monoclinic CrFeSb4 (chromium iron antimonide) [No. 10] / r2SCAN+rVV10 / magnetic moment per atom 0.67 μB/atom
In5GaSe6 [Cm] / r2SCAN+D3(BJ) / computed electronic band gap 0.85 eV
orthorhombic MgTa2S4 (magnesium tantalum sulfide) [No. 58] / DFT-PBEsol / ΔEf -1.29 eV/atom
monoclinic ordered In0.75Al0.25Sb0.75As0.25 [No. 6] / DFT-PBEsol / maximum zone-centre vibrational frequency of the computational cell 307.4 cm⁻¹ / mixing energy relative to In3AlSb4 and In3AlAs4 in the Amm2 structure 16.23 meV atom⁻¹
tetragonal intermetallic Y2NiIn [No. 123], (110) surface plane, 4.8 Å film / DFT-r2SCAN / electronic DOS in a window of about ±0.2 eV centered on the Fermi energy 0.782 states/eV per atom
cubic PdTl2F6 (palladium thallium fluoride) [No. 225], (110) surface plane, 6.0 Å film / DFT-HSE06 / surface energy γ 0.09 J/m2
Heusler MnPd2In, (110) surface plane, 8.9 Å film / DFT-HSE06 / magnetic moment per atom 1.19 μB/atom
tetragonal intermetallic MgY4Ag5 [No. 123] / rMS-RPBEl / electronic DOS in a window of about ±0.4 eV centered on the Fermi energy 0.665 states/eV per atom